First-principles data

monoclinic Na2SmSbS4 (P2/m)
functional: DFT-r2SCAN
VB1–VB2 splitting: 1.39 eV

ZnCoTe3O8 (C2)
functional: r²SCAN+U
hull distance: 0.0 meV per atom
ρ_calc: 5.51 g/cm^3
spin-orbit-corrected formation energy per atom: -1.300 eV per atom

monoclinic Ca2PdAu (P2_1/m)
functional: DFT-r2SCAN
resistivity–mean free path product along the worst axis: 30.5 ×10⁻¹⁶ Ω m²

monoclinic Ba2GdBiO6 (C2/m)
functional: DFT-r2SCAN
unsigned on-site spin magnetic moment (Gd, w/ SOC): 6.80 μB

Cd2SnSiP4 (I-4)
functional: DFT-r2SCAN
in-plane (ab) electron effective mass: 0.15 m_e
effective mass of electrons along the crystallographic c axis: 0.22 m_e

rhombohedral Ba2RhCuGa6 (R-3m)
functional: DFT-r2SCAN
ε_2^inter(3 eV): 13
ε_2^inter(5 eV): 5.8

tetragonal Li4TiSe4 (I-42m)
functional: DFT-r2SCAN
cell volume per atom: 23.6 Å3/atom

trigonal LiBaPt2Sn2 (P-3m1)
functional: DFT-r2SCAN
wavelength of the dip in R(λ): 670 nm
R at the reflectance dip: 55 %

tetragonal Ca2PdCu3As4 (P-4m2)
functional: DFT-r2SCAN
Ca 3d partial density of states at the Fermi level per eV per Ca atom: 0.20
Pd 4d partial density of states at the Fermi level per eV per Pd atom: 0.48
Cu 3d partial density of states at the Fermi level per eV per Cu atom: 0.17
As 4s partial density of states at the Fermi level per eV per As atom: 0.028
As 4p partial density of states at the Fermi level per eV per As atom: 0.49

monoclinic Ni7Pd3 (C2/m)
functional: DFT-r2SCAN
electron occupation of the 3d subshell per nickel atom: 8.8
mean energy of the filled nickel 3d states measured from the Fermi level: -2.16 eV
electron occupation of the 4d subshell per palladium atom: 9.3
mean energy of the filled palladium 4d states measured from the Fermi level: -3.63 eV

triclinic C4H3Cl4O4Rb (P-1)
functional: DFT-HSE06
computed band gap E_g: 5.71 eV

monoclinic Zr3Be2B4 (C2/m)
functional: DFT-r2SCAN
average imaginary part of the interband relative permittivity (800–2500 nm): 22

monoclinic Sr3Ga10TiO20 (C2/m)
functional: DFT-r2SCAN
mean atoms-in-molecules (AIM) basin volume for Sr: 18.1 Å3
mean atoms-in-molecules (AIM) basin volume for Ga: 8.4 Å3
mean atoms-in-molecules (AIM) basin volume for Ti: 6.8 Å3
mean atoms-in-molecules (AIM) basin volume for O: 14.6 Å3

hexagonal K6Na3GaP4 (P6_3/mmc)
functional: r²SCAN+rVV10 shifted to the HSE06 gap
static index of refraction (electronic only): 2.42
high-frequency dielectric constant: 5.85
refractive index n (λ = 589 nm): 2.86
optical anisotropy Δn in the long-wavelength limit: 0.259
optical birefringence at 589 nm: 0.510
threshold energy for direct absorption of 1 per micrometer: 1.88 eV

cubic Ba4Re6O19 (I23)
functional: DFT-r2SCAN
D(E_F) with spin-orbit interaction: 0.29 per eV per atom

tetragonal NiPt5Sb (P4/mmm)
functional: DFT-r2SCAN
density of states at the Fermi level: 0.60 per eV per atom

VMo2Ge (P42/mmc)
functional: DFT-r2SCAN
plasma frequency: 3.86 eV
v_F,rms: 4.09 ×10⁵ m/s
λ × ρ_0: 14.8 ×10⁻¹⁶ Ω m²
lowest Drude plasma frequency: 3.71 eV
plasma frequency along the direction where it is highest: 4.14 eV
product of bulk resistivity and mean free path (ρ_0λ) along the optimal axis: 12.0 ×10⁻¹⁶ Ω m²

SrCrU2N5 (Immm)
functional: DFT-r2SCAN
unsigned on-site spin magnetic moment (Cr, w/ SOC): 1.86 μB
unsigned on-site spin magnetic moment (U, w/ SOC): 0.66 μB

monoclinic La5Ni5Zn2 (C2/m)
functional: DFT-r2SCAN
ε_2^inter(3 eV): 15
ε_2^inter(5 eV): 5.5

orthorhombic BaNi2In (Cmcm)
functional: DFT-r2SCAN
computed band gap E_g: 0.00 eV

tetragonal CsMg4P3 (P4/mmm)
functional: r²SCAN+rVV10
ΔH_f: -0.81 eV per atom

cubic Mn2RhGe (F-43m)
functional: DFT-r2SCAN
mean Bader effective charge Q_B of Mn: 0.59 e
mean Bader effective charge Q_B of Rh: -0.91 e
mean Bader effective charge Q_B of Ge: -0.28 e

monoclinic Tl2Hg3Te4 (C2/c)
functional: r²SCAN+rVV10 shifted to the HSE06 gap
index of refraction at 589 nm for light polarized 27° from the c-axis: 3.89
real part of the refractive index at 589 nm with the electric field 54° off the a axis: 4.95
refractive index n along [010] at λ = 589 nm: 4.97

rhombohedral Pu2Zn17 (R-3m)
functional: DFT-r2SCAN
cell volume per atom: 15.7 Å3/atom